Within r2SCAN on HSE06 geometries, Zr_Al in 2H-AlN (charge -1, spin 1, about C3v symmetry, nucleus: N with 3 Al at 1.83 to 1.86 Å and 1 Zr at 2.14 Å, 2.14 Å from the atom with the most spin, mean of 3 alike) (remark: in a test radical the isotropic part was over 25% off the all-electron value) is found to have an isotropic hyperfine parameter A_iso of ¹⁴N of 1.04 MHz and a ¹⁴N anisotropic hyperfine constant b (A∥ = a + 2b) of 0.97 MHz.